Simulation summary

r2SCAN predicts that vanadium dioxide(B) has a magnetization of 0.34 T and an energy of the lowest non-ferromagnetic order relative to the ferromagnetic state of 10 meV per magnetic atom.